Calculated properties

Q: What does r2SCAN+rVV10 give for SrBe3O4 [P-62c]?
A: The enthalpy of formation is -3.03 eV atom⁻¹.

Task: estimate the DFT-r2SCAN result for La4BiO4Br [C2/m].
Answer: volumetric mass density 6.67 g/cm³ and cohesion energy 6.21 eV atom⁻¹

Task: estimate the DFT-PBE result for MnFe2Ir2Pt [P4/mmm].
Answer: volumetric mass density 15.17 g/cm³, energy relative to competing phases 40 meV atom⁻¹, cohesion energy 5.84 eV atom⁻¹ and density of states at the Fermi level 0.81 per eV per atom

Task: estimate the r2SCAN+U result for Fe2V3O8 [Cmc21].
Answer: enthalpy of formation -2.18 eV atom⁻¹

Task: estimate the r2SCAN+rVV10 result for TcSb2 [Pnnm].
Answer: atomic volume 22.2 Å³ per atom

Q: What does DFT-PBE give for LiCuAl2 [Cmcm]?
A: The volumetric mass density is 3.24 g/cm³, the cohesion energy is 3.20 eV atom⁻¹ and the density of states at the Fermi level is 0.27 per eV per atom.

Q: What does DFT-HSE06 give for Mg4TiGe3O12 [R3]?
A: The computed minimum direct energy gap is 5.24 eV, the volumetric mass density is 4.70 g/cm³ and the energy relative to competing phases is 27 meV atom⁻¹.

Q: What does RPBE give for a (111)-oriented VNiP surface [P4/nmm]?
A: The H adsorption energy (RPBE) is -0.64 eV.